| crystal | symmetry | method | remark | low-frequency dielectric constant |
|---|---|---|---|---|
| Ga2AlAs3 | C222_1, #20 | GGA-PBEsol | doubtful | 14 |